Crystal & System & Method & ¹¹B quadrupolar coupling constant C$_Q$ [MHz] & Voronoi spin population of the atom [electrons] \\
\hline
hexagonal boron nitride & N$_{B}$-Be$_{B}$ pair, at the measured lattice, charge 0, spin 1/2, about Cs symmetry, nucleus: B with 3 N at 1.43 to 1.46 Å, 2.48 Å from the atom with the most spin & r2SCAN on HSE06 geometries & 3.38 & 0.034 \\